{"compound": "tetragonal CdFeCl₄", "space_group": "P-42c, #112", "method": "r2SCAN+U+rVV10", "remark": "the magnetic order is undecided", "largest atomic moment [μB]": 3.51, "magnetisation [T]": 0.00, "lead of parallel spins over the best other order [meV per magnetic atom]": 0.0}
{"compound": "rock-salt CaTe", "method": "HSE06", "computed least direct gap [eV]": 3.51}
{"compound": "monoclinic Fe₃CrV₄O₁₆", "space_group": "P2/m, #10", "system": "neutral vacancy on the vanadium sublattice, V-rich conditions", "method": "r2SCAN+U", "formation energy [eV]": 10.36}
{"compound": "Sr2YCu3O7", "space_group": "Pmmm", "method": "r2SCAN+rVV10", "formation energy [eV per atom]": -2.14}
{"compound": "tetragonal NaNdO₂", "space_group": "I4₁/amd, #141", "method": "HSE06", "remark": "4f levels left out", "computed least direct gap [eV]": 4.99}
{"compound": "tetragonal Si₃As₄", "space_group": "I-42m, #121", "method": "DD-r2SCANH with spin-orbit coupling", "excess of the least direct gap over the band gap by DD-r2SCANH [eV]": 0.47}
{"compound": "tetragonal PbTe₂", "space_group": "I4/mcm, #140", "method": "PBEsol", "shear modulus [GPa]": 17, "Young's modulus [GPa]": 45}
{"compound": "hexagonal Sc₃Pt₅", "space_group": "P-62m, #189", "system": "(11-21) surface", "method": "r2SCAN", "surface energy [J/m²]": 1.44}
{"compound": "orthorhombic Pd₃Se₄", "space_group": "Cmcm, #63", "method": "r2SCAN", "density [g/cm³]": 6.06, "energy above competing phases [meV/atom]": 56, "cohesive energy [eV/atom]": 3.51}
{"compound": "Ti8Si", "space_group": "I4/mmm", "method": "r2SCAN", "magnetic moment [μB per atom]": 0.00}
{"compound": "tetragonal CaAgBi₂", "space_group": "I4/mmm, #139", "method": "r2SCAN", "density [g/cm³]": 8.56, "energy above competing phases [meV/atom]": 69, "cohesive energy [eV/atom]": 2.80, "states at Fermi level [per eV per atom]": 0.46}
{"compound": "monoclinic LaAuZnP₂", "space_group": "Cm, #8", "system": "(001) surface", "method": "r2SCAN", "surface energy [J/m²]": 0.56}
{"compound": "B19 WIr", "method": "r2SCAN", "elongation of the equilibrium shape": 1.03, "flatness of the equilibrium shape": 1.06, "share of the equilibrium shape on its main form of face [%]": 21.8, "mean surface energy of the equilibrium shape [J/m²]": 3.06, "formation energy of a 5 nm particle [eV per atom]": 0.061, "sphericity of the equilibrium shape": 0.94}
{"compound": "ScPdP", "space_group": "Pnma", "system": "(210) surface", "method": "r2SCAN", "ionization energy [eV]": 3.93}
{"compound": "monoclinic FeNbTe₃", "space_group": "P2₁/m, #11", "method": "HSE06", "computed least direct gap [eV]": 0.46}
{"compound": "cubic MgO", "space_group": "Fm-3m, #225", "method": "r2SCAN", "remark": "no self-trapped carrier was found", "electron self-trapping energy [eV]": 0.00}